With r2SCAN+rVV10, we obtain for wurtzite GaSb [P63mc] a mass per unit volume of 5.59 g/cm^3, an energy above the convex hull of competing phases of 12 meV/atom and a cohesive energy E_c of 3.09 eV per atom. Measurements on GaSb (zincblende, F-43m) find a density of 5.614 g/cm³ and a cohesive energy of 3 eV per atom. With rev-vdW-DF2, we obtain for Rb₂PdTeS [#44] a mass per unit volume of 4.76 g/cm^3 and an energy above the convex hull of competing phases of 31 meV/atom. With r2SCAN meta-GGA, we obtain for LuCoGe [#189] a mass per unit volume of 9.97 g/cm^3, an energy above the convex hull of competing phases of 22 meV/atom, a cohesive energy E_c of 4.93 eV per atom and a DOS(E_F) of 0.24 per eV per atom. Calculations on Heusler ScNi₂Sn [#225] with r2SCAN meta-GGA yield a mass per unit volume of 7.80 g/cm^3, an energy above the convex hull of competing phases of 5 meV/atom, a cohesive energy E_c of 4.68 eV per atom and a DOS(E_F) of 0.57 per eV per atom. Calculations on Ca₂PbO₄ [#189] with r2SCAN meta-GGA yield a mass per unit volume of 6.18 g/cm^3, an energy above the convex hull of competing phases of 50 meV/atom and a cohesive energy E_c of 4.93 eV per atom. Calculations on MnCo₃ [#123] with r2SCAN meta-GGA yield a mass per unit volume of 8.30 g/cm^3, an energy above the convex hull of competing phases of 15 meV/atom, a cohesive energy E_c of 4.46 eV per atom and a DOS(E_F) of 0.69 per eV per atom. Calculations on WSeS [P-6] with r2SCAN+rVV10 yield a mass per unit volume of 8.10 g/cm^3, an energy above the convex hull of competing phases of 27 meV/atom and a cohesive energy E_c of 5.46 eV per atom. With HSEsol, we obtain for LaAc₃Si₃ [#161] a mass per unit volume of 6.93 g/cm^3. With r2SCAN meta-GGA, we obtain for Ca₄Tm₉O₈H₄F₁₅ [#186] a mass per unit volume of 7.10 g/cm^3 and an energy above the convex hull of competing phases of 16 meV/atom. Calculations on ordered Cd₀.₅Zn₀.₅Sb₀.₅As₀.₅ [#14] with r2SCAN meta-GGA yield a mass per unit volume of 6.43 g/cm^3, an energy above the convex hull of competing phases of 51 meV/atom and a cohesive energy E_c of 2.10 eV per atom. With r2SCAN+U, we obtain for ErBiV₂W₂O₁₂ [#4] a mass per unit volume of 8.09 g/cm^3 and an energy above the convex hull of competing phases of 9 meV/atom. Calculations on Na₃SnBi₂ [#69] with r2SCAN+rVV10 yield a mass per unit volume of 6.11 g/cm^3, an energy above the convex hull of competing phases of 26 meV/atom, a cohesive energy E_c of 2.33 eV per atom and a DOS(E_F) of 0.26 per eV per atom.